DFT results

Crystal; Symmetry; Case; Method; Remark; Result
freestanding Hf0.5Zr0.5O2 membrane with (110) faces and 8 cation layers, derived from the monoclinic P21/c polymorph; -; Hf and Zr in alternate planes, at -1.5% biaxial strain, bare; r²SCAN+rVV10; not checked against measurements; "γ_surf (mean of both faces, relative to the equally strained crystal) 1.89 J m⁻²; excess energy over the strain-free bulk monoclinic polymorph (P21/c) 562.0 meV per cation; energy of the equally strained parent crystal relative to the unstrained bulk monoclinic (P21/c) phase 16.9 meV per cation; magnitude of the vacuum-level step across the film 0.05 eV"
monoclinic HfO2; P21/c; Si on Hf's site, charge +1, spin 1/2, about C1 symmetry, nucleus: O with 3 Hf at 2.07 to 2.15 Å, 4.2 Å from the atom with the most spin; PBEsol on HSE06 geometries; -; "a_iso(¹⁷O) -4.60 MHz; ¹⁷O dipolar hyperfine coupling T (A∥ = a_iso + 2T) -3.08 MHz; ¹⁷O quadrupole coupling constant -1.21 MHz; spin density integrated over the atom's Voronoi cell 0.018 electrons"
carbon-depositing step CCHCHCHC* → CHCHCHC* + C* on silicon-terminated Mo3Si(110); -; -; harmonic transition-state theory on r²SCAN+rVV10//rev-vdW-DF2; "the same calculation in rev-vdW-DF2 missed its lab check on barriers; the barrier may be too low, as DFT didn't follow the whole path"; "log10 of the forward rate constant in s⁻¹ at 200 °C -2.9; log10 of the forward rate constant in s⁻¹ at 300 °C -0.1; log10 of the forward rate constant in s⁻¹ at 400 °C 1.9; log10 of the reverse rate coefficient in s⁻¹ per surface site at 300 °C, for unit coverages of the reacting species 5.8"
reaction Ru(CH3)Cp(CO)2* → RuCp(CO)2* + CH3* on Ru(0001); -; -; r²SCAN+rVV10//rev-vdW-DF2; "the same calculation in rev-vdW-DF2 missed its lab check; it probably has a faster way to split"; "transition-state energy relative to the adsorbed reactant 0.42 eV; transition-state energy relative to the gas-phase reactant -2.91 eV"
gaseous HfF4(SMe2); -; name: (dimethyl sulfide)tetrafluorohafnium; ωB97M-V without VV10//ωB97X-D3(BJ); not checked against measurements; mean static electronic polarizability ⟨α⟩ 12.2 Å³
one aluminum atom on an unsupported, defect-free monolayer of 1H-TaS2; -; where it lands; rev-vdW-DF2; -; "QTAIM charge of Al 1.48 e; site-projected moment of Al (Hirshfeld scheme) 0.53 Bohr magnetons; net spin moment 1.01 Bohr magnetons; minimum Al–S separation 2.36 Å; minimum Al–Ta separation 2.99 Å"
the reaction IrH(PF3)4(g) + 1/6 CH3CH(CH3)OH(g) → Ir(s) + 4 PF3(g) + 1/2 CH4(g) + 1/6 H2O(g); -; -; optB88-vdW//rev-vdW-DF2; this method missed its lab check, putting depositions too far uphill; "electronic energy of reaction 1.63 eV; ΔG at 200 °C with each gas at 1 bar -1.23 eV; ΔG at 300 °C with each gas at 1 bar -1.77 eV; ΔG at 400 °C with each gas at 1 bar -2.31 eV"
the aqueous cleavage of the Si-N bond of Si(NH2)(OH)2-NH2 (a cluster model of silicon nitride) by HF; -; 3 further explicit waters, etchant at 1 mol/L, an alternative to the lowest path found, associative path; DLPNO-CCSD(T)/CBS//B3LYP-D4 plus ωB97M-V/SMD solvation; "this method missed its lab check; ωB97M-V's Si-N barriers are far below those from measured etch rates"; Δ‡G at 25 °C (greatest increase from the reactants or any preceding local minimum) 34.0 kJ/mol